| Compound | Symmetry | Functional | Result | experiment |
|---|---|---|---|---|
| (1 1 0)-oriented Rh2LaB2C surface | No. 139 | r²SCAN | surface energy per unit area 1.65 J/m^2 | - |
| LiBr·H2O | No. 63 | r²SCAN | calculated density 2.75 g/cm³; E_compound − E_competing phases -9 meV atom⁻¹; cohesive energy (E_coh) 3.44 eV per atom | LiBr(H2O) (phase not stated): density = 2.51 g/cm³ |